Calculated properties

crystal, symmetry, system, theory, remark, result
sapphire (Al₂O₃), -, "Mg dopant on an Al site adjacent to a C dopant on an Al site, charge +2, spin 1, about C1 symmetry, nucleus: O with 3 Al at 1.86 to 2.06 Å, 2.75 Å from the atom with the most spin", r2SCAN on HSE06 geometries, in a test radical the isotropic part was over 25% off the all-electron value, a_iso(¹⁷O) -43.0 MHz; ¹⁷O anisotropic HFCC A_aniso (A∥ = A_iso + 2A_aniso) -52.8 MHz
an extra Co atom in amorphous Zr2Al2O7, -, "charge -1, Fermi level at mid-gap, mean over cells' lowest sites", r2SCAN+rVV10 on r2SCAN geometries, not checked against measurements; a learned potential made the glass, E_sol (ref. bulk Co) 3.77 eV; E_sol vs. isolated Co atom -1.13 eV
amorphous InGaO_x (In/Ga = 1/2), -, "O atom (neighbours Ga at 1.88 Å (which has 4 O), Ga at 1.90 Å (4 O), Ga at 1.91 Å (4 O); 2.08 Å from the defect) at an O vacancy (charge +2; the missing O was bonded to 3 Ga; nearest metals Ga at 2.0 Å, Ga at 2.1 Å, Ga at 2.2 Å, In at 3.2 Å and Ga at 3.7 Å)", HSE06 on r2SCAN geometries, such values missed their lab check; a learned potential made the glass; includes a lasting rearrangement of the glass, C_Q (e²qQ/h) of ¹⁷O 7.06 MHz; EFG asymmetry parameter η 0.25
fcc Pt, -, P on a lattice site, DFT-PBEsol, this method missed its lab check, "formation energy change ΔE_form for a -1.5% hydrostatic change in cell volume -2 meV; formation energy change ΔE_form for a +1.5% hydrostatic change in cell volume -11 meV; formation energy relative to the unstrained crystal at -2% biaxial strain in the (111) plane, most stable orientation -92 meV; formation energy relative to the unstrained crystal at +2% biaxial strain in the (111) plane, most stable orientation -98 meV; formation energy at -1% strain under [100] uniaxial stress relative to the unstrained crystal, energetically most favourable orientation -19 meV; formation energy at +1% strain under [100] uniaxial stress relative to the unstrained crystal, energetically most favourable orientation -39 meV"
HfO₂-covered GaN(0001), -, N atom (bonded to 3 Ga at 1.85 to 1.86 Å; 0.0 Å from the defect's centre; 1.1 Å into the GaN from the interface at the N face (000-1) of GaN) at an N dangling bond (backed by three Ga) (charge -1; 1.1 Å into the GaN from the interface at the N face (000-1) of GaN) in a stack, HSE06 ΔSCF, atoms' shifts narrowly missed their lab check; one small model of the interface, change in the same atom's N 1s binding energy on introducing the defect -2.09 eV
elementary step I2* → 2 I* on Ti₅Si₃(0001) with mixed Si/Ti termination, -, -, optB88-vdW//rev-vdW-DF2, the same calculation in rev-vdW-DF2 missed its lab check; the program warned about an electronic state; no saddle was found on the path; a reactant or product has no intact minimum, "barrier along the proposed path, relative to the gas-phase reactant -2.56 eV"
Sr-Ge co-doped wurtzite AlN with 25% Sr and 25% Ge on the cation sites, -, "0 GPa, Al₂₄Sr₁₂Ge₁₂N₄₈ quasirandom supercell, single configuration, one polar domain", DFT (LDA), not checked against measurements, elastic constant C11 234 GPa; elastic constant C12 117 GPa; elastic constant C13 90 GPa; elastic constant C33 248 GPa; elastic constant C44 68 GPa
amorphous GaZnO_x (Ga/Zn = 5/1), -, "12 Zn atoms, quenched structure 5, no defects", DFT-r2SCAN, not checked against measurements; a learned potential made the glass, "width (standard deviation) of the distribution of initial-state 1s shifts over zinc atoms 0.23 eV; min. Zn 1s ΔE_B (initial state, vs. mean) -0.39 eV; ΔBE_max(Zn 1s) (initial-state approximation, referenced to the site average) 0.34 eV"
monoclinic ZrO₂ (P21/c) alloyed with Sn at 6.25% of the metal sites, -, "in-plane cell vectors of the polar phase's (111) plane scaled by +2% biaxial strain, own orientation of lowest energy, one special quasi-random Zr₃₀Sn₂O₆₄ cell", DFT-PBEsol, not checked against measurements, theoretical electronic band gap (counting any defect levels) 3.67 eV
layered hexagonal (held flat) Al0.67Sc0.33N with Ca on 4.17% of the cation sites and Ti on 4.17% of the cation sites, -, "stress-free, one quasi-random Al28Sc16Ti2Ca2N48 cell", r2SCAN+rVV10, -, effective coordination number of Ca 4.9; mean Ca bond length 2.260 Å; effective coordination number of N 4.5; mean N bond length 2.028 Å
"aqueous conversion of [Ba(C2H3O2)(H2O)8]⁺ (tricapped trigonal prismatic, singlet, ligand bound by 1 carboxyl O) to [Ba(C2H3O2)(H2O)7]⁺ (tricapped trigonal prismatic, singlet, ligand bound by 2 carboxyl O)", -, "balanced by liquid water; ligand, in any protonation state: acetate", ωB97M-V/SMD//B3LYP-D4 with no outer waters, not checked against measurements, Gibbs energy change under standard-state conditions at 25 °C -6.6 kJ mol⁻¹
amorphous In-Ga oxide (In:Ga = 1:5), -, "In atom (bonded to 6 O at 2.10 to 2.62 Å), defect-free, quenched sample 5", LAK on r2SCAN geometries, "such values missed their lab check, which had only other elements; a learned potential made the glass", ¹¹⁵In quadrupolar coupling constant C_Q 220 MHz
4H-SiC, "P6₃mc, no. 186", "Mo interstitial defect, 4H polytype, charge +3, spin 3/2, about C3v symmetry, nucleus: Mo with 6 C at 2.11 to 2.32 Å and 6 Si at 2.27 to 2.56 Å, part of the defect and with the most spin", r2SCAN on HSE06 geometries, the ground state is unsure, Voronoi spin population of the atom 1.457 electrons
dissociation of adsorbed CO₂ into adsorbed CO and adsorbed O on the Si-terminated (110) surface of Mo₃Si precovered with 17.0 O per nm², -, supercell area of 1.35 nm², harmonic transition-state theory on r2SCAN+rVV10//rev-vdW-DF2, "the same calculation in rev-vdW-DF2 missed its lab check on clean surfaces' barriers; the surface itself rearranges; the layer rearranges into a lower form than its reference; an adsorbed state may be short-lived; the layer has a lower arrangement that the search missed; counts from the reactant's rearranged layer; the top may be too high, as its layer is in a higher form than the reactant's; the search may have missed a lower arrangement of the layer; may include a further rebuilding of the surface", log10 k_f(200 °C) in s⁻¹ -5.6; log10 k_f(300 °C) in s⁻¹ -2.4; log10 k_f(400 °C) in s⁻¹ -0.2
the reaction cyclo[CCH2CHCHCCH2CHCH]* → cyclo[CCH2CHCHCCHCHCH]* + H* on Rh(100), -, -, RPBE//rev-vdW-DF2, not checked against measurements, Δ_rE for separately adsorbed species -0.03 eV
4H-SiC (P63mc) with Pb on 1.56% of the C sites (7.6×10²⁰ cm⁻³), -, "periodic array of neutral dopants, site beside 4 Si (hexagonal), at the undoped r2SCAN lattice, site symmetry 3m, no spin-orbit coupling", DFT-r2SCAN, "not checked against measurements; another form is close in energy, and other methods may prefer it", host-band free-carrier count per dopant 0.00
wurtzite AlN, P63mc, "Hf on Al's site next to interstitial N, in its lowest form at each charge", DFT-HSE06, not checked against measurements, "transition level ε(0/2−) measured from the VBM 4.36 eV; d(E_T − E_V)/dp, 0/-2 level 1 meV/GPa; pressure coefficient of the depth of the (0/-2) charge transition level below the conduction band edge 43 meV/GPa"
hydroxylated (001) surface of anatase TiO₂ with 4.7 terminal OH groups per nm², -, "N atom (in C7H18NSi, which has no bond to the surface; bonded to H, 2 C and Si; donating an H bond to O) of reacted trimethyl(pyrrolidino)silane (turned into C7H18NSi (with H from the slab, with no bond to the surface)), 0.78 nm⁻² coverage", PBEsol ΔSCF on r2SCAN+rVV10 geometries, not checked against measurements; the real surface's full reconstruction is left out; other products may be lower, core-level N 1s binding-energy shift (relative to N bonded to 2 C and Si in gaseous SiMe3(NC4H8)) 2.86 eV
cleavage of the Ge–Si bond by aqueous HF₂⁻ in the GeH₂F-SiH₃ cluster model of SiGe, -, "microsolvated by 3 extra waters, 1 mol/L etchant, associative route", B3LYP-D4/C-PCM, "this method missed its lab check; rough, as its top isn't a saddle; ωB97M-V's barriers for Ge and SiGe are far above those from measured etch rates", Gibbs free energy increase at 25 °C between the two points that define the ωB97M-V barrier 174.2 kJ mol⁻¹
rutile-structured SnO₂(110) after surface fluorination to 9.3 F/nm², -, "reaction Sn* + 4 F* + 3 Hacnac(g) → Sn vacancy + SnF(acnac)3(g) + 3 HF(g) (acnac = 4-iminopent-2-en-2-olate) at a top Sn atom (originally bonded to 5 O and 1 F), 1.29 nm² supercell", HSE06-D3(BJ)//r2SCAN+rVV10, r2SCAN+rVV10 missed its lab check on which materials etch; sensitive to the slab's thickness, overall ΔE per removed atom 5.52 eV
"Si(001)-2×1 surface with an Ge top layer, H-covered apart from the reacting site", -, "band of the scissor of SiH2 bonded to two Ge (one mode per cell) at the reacting site before the step SiH2* → Si* + H2(g) (bridging the two atoms of one dimer (Ge and Ge)), 2.4 nm² surface cell", r2SCAN+rVV10, -, harmonic frequency 889 cm⁻¹; harmonic wavenumber with deuterium substituted for hydrogen 647 cm⁻¹
HfZrO₄, "Pc, no. 7", "W dopant on a Hf site adjacent to a La dopant on a Zr site, polar orthorhombic phase, Hf and Zr in alternate (001) planes, charge -1, spin 1, about C1 symmetry, nucleus: La with 8 O at 2.24 to 2.90 Å, part of the defect, 3.76 Å from the atom with the most spin", PBEsol on HSE06 geometries, hardly checked against measurements for such a metal; the isotropic part lacks core polarization, A_iso(¹³⁹La) 0.01 MHz; anisotropic HF constant b of ¹³⁹La (defined by A∥ = a + 2b) -0.69 MHz
gaseous Mo(NH3), -, name: amminemolybdenum, r2SCAN-D4//ωB97X-D3(BJ), not checked against measurements, "VDE (fragmented anion, loosely held together) 0.47 eV"
wurtzite AlN with Li on 12.5% of the cation sites and P on 12.5% of the cation sites, -, "stress-free, one quasi-random Al36Li6P6N48 cell", DFT-PBEsol, the same calculation in HSE06 missed its lab check, theoretical electronic band gap (counting any defect levels) 0.63 eV